DFT results

CrTiSe$_{3}$ (space group P2$_{1}$/m, monoclinic)
functional: r²SCAN
formation energy: -1.10 eV/atom

TlCuFeF6 (space group C2)
functional: r2SCAN+U
formation energy: -2.23 eV/atom